Calculated properties

compound; space group; case; method; static refractive index (HSE06, independent-particle approximation); Δn(ω→0) (IPA on HSE06 bands)
ordered Ga2Sn0.5Ge0.5Te; I-42m, no. 121; wavelength: 248; HSE06 with independent particles, at long wavelengths; 3.46; 0.052
GaSbSe; Pnma, no. 62; wavelength: 850; HSE06 with independent particles, at long wavelengths; 3.23; 0.178
BeS2; Pa-3; wavelength: 589; HSE06 with independent particles, at long wavelengths; 2.74; 0.000
GeSi5; I-4m2, no. 119; wavelength: 800; HSE06 with independent particles, at long wavelengths; 3.25; 0.015
perovskite SrHfS3; -; wavelength: 248; HSE06 with independent particles, at long wavelengths; 2.58; 0.038
CuNbO3; R-3c, no. 167; wavelength: 193; HSE06 with independent particles, at long wavelengths; 2.57; 0.000
SrTi3O7; P2_1/m, no. 11; wavelength: 193; HSE06 with independent particles, at long wavelengths; 2.07; 0.053
Cs3MgTiBr9; P6_322, no. 182; wavelength: 589; HSE06 with independent particles, at long wavelengths; 1.89; 0.001
Bi8TiF6; P1, no. 1; wavelength: 193; HSE06 with independent particles, at long wavelengths; 3.29; 0.245
Bi5GaF6; R32, no. 155; wavelength: 193; HSE06 with independent particles, at long wavelengths; 3.17; 0.677
LaAuO2; R-3m, no. 166; wavelength: 193; HSE06 with independent particles, at long wavelengths; 2.09; 0.051
CsKrF3; Cmmm, no. 65; wavelength: 193; HSE06 with independent particles, at long wavelengths; 1.62; 0.468
AuScO2; R-3m, no. 166; wavelength: 193; HSE06 with independent particles, at long wavelengths; 2.37; 0.277
YCrO4; I4_1/a, no. 88; wavelength: 193; HSE06 with independent particles, at long wavelengths; 2.18; 0.115
Ge2Si; P43212; wavelength: 589; HSE06 with independent particles, at long wavelengths; 4.34; 0.272
Pb2CdMn2Se3Br4; C2/m, no. 12; wavelength: 193; HSE06 with independent particles, at long wavelengths; 2.48; 0.063
AgTaO3; R-3c, no. 167; wavelength: 193; HSE06 with independent particles, at long wavelengths; 2.22; 0.002
Mn3TaO8; P1, no. 1; wavelength: 193; HSE06 with independent particles, at long wavelengths; 2.43; 0.178
Nb3O7F; Pmmn, no. 59; wavelength: 193; HSE06 with independent particles, at long wavelengths; 2.10; 0.209
Fe2CoP6; P-1, no. 2; wavelength: 248; HSE06 with independent particles, at long wavelengths; 3.83; 0.076
MnAl2Sb2Te; P3m1, no. 156; wavelength: 248; HSE06 with independent particles, at long wavelengths; 2.87; 0.012
rhombohedral perovskite LaCoO3; -; wavelength: 193; HSE06 with independent particles, at long wavelengths; 2.35; 0.028
PbLa2S4; I-42d; wavelength: 193; HSE06 with independent particles, at long wavelengths; 2.76; 0.041
Ba2Ca2Zn3As3F5; P4/nmm, no. 129; wavelength: 193; HSE06 with independent particles, at long wavelengths; 2.50; 0.184
Li2Ba3Te2F4; I4/mmm, no. 139; wavelength: 193; HSE06 with independent particles, at long wavelengths; 1.98; 0.053
CaYFeO4; Cmc21; wavelength: 193; HSE06 with independent particles, at long wavelengths; 2.00; 0.044
TlMnBr3; Cmcm, no. 63; wavelength: 193; HSE06 with independent particles, at long wavelengths; 2.10; 0.026
KLaPt2O6; Pmn2_1, no. 31; wavelength: 193; HSE06 with independent particles, at long wavelengths; 2.81; 0.048
NaNiF5; P2_12_12_1, no. 19; wavelength: 193; HSE06 with independent particles, at long wavelengths; 1.74; 0.014